Computed values

Q: What does HSE06 give for ordered SrTe$_{0.5}$Se$_{0.5}$ (P4/mmm, #123)?
A: The calculated electronic band gap is 1.50 eV.

Task: estimate the r2SCAN+D3(BJ)-ATM result for W$_3$Ti$_2$O$_{12}$ (Pbcn, #60) (on the lattice of In2W3O12).
Answer: calculated electronic band gap 0.00 eV

Task: estimate the HSE06 result for Cu$_2$Ge (P4/nmm, #129).
Answer: calculated electronic band gap 0.00 eV

Task: estimate the HISS result for ordered NbMo$_{2.5}$W$_{2.5}$ (P2/c, #13) (-0.5% biaxial strain in the (001) plane).
Answer: calculated electronic band gap 0.00 eV

Q: What does rVV10 give for Pb$_2$VTiS$_8$ (P-3m1, #164) (on the lattice of TiVSn2S8)?
A: The calculated electronic band gap is 0.00 eV.

Q: What does mBEEF give for NbTiN$_2$ (P4/mmm, #123) (+1.6% biaxial strain in the (001) plane, other dimensions held)?
A: The calculated electronic band gap is 0.00 eV.

Q: What does OFR2 give for InAs (Cmcm, #63)?
A: The calculated electronic band gap is 0.00 eV.
Experiment gives InAs (sphalerite, F-43m) a band gap of 0.36 eV (at Γ).

Q: What does PBEsol give for Pb$_5$GaMg$_4$ (P4/mmm, #123) (on the lattice of Mg4GaSn5)?
A: The calculated electronic band gap is 0.00 eV.

Task: estimate the HSE12 result for Zn$_2$TlRbP$_2$ (P-3m1, #164).
Answer: calculated electronic band gap 1.22 eV

Q: What does HSE06 give for ScYN$_2$ (R-3m, #166)?
A: The calculated electronic band gap is 0.97 eV.

Q: What does r2SCAN give for stannite Cu2CdSnS4 (I-42m) (+1% uniaxial strain along [100], other dimensions held)?
A: The calculated electronic band gap is 0.28 eV.
Measurements on unstrained Cu2CdSnS4 (I-42m) find a band gap of 1.37 eV.

Q: What does HSE06 give for Mo$_3$Ta (Immm, #71)?
A: The calculated electronic band gap is 0.00 eV.

Task: estimate the HSE06@PBE result for In2AlAs3 (Imm2).
Answer: calculated electronic band gap 1.00 eV

Task: estimate the TM result for NbWSeTe$_3$ (P3m1, #156).
Answer: calculated electronic band gap 0.00 eV

Q: What does HSE06 give for AlMoO$_2$ (R-3m, #166)?
A: The calculated electronic band gap is 0.00 eV.

Task: estimate the HSE06 result for SnPb$_2$SrTe$_4$ (P4/mmm, #123) (+0.75% shear strain between [110] and [001]).
Answer: calculated electronic band gap 1.08 eV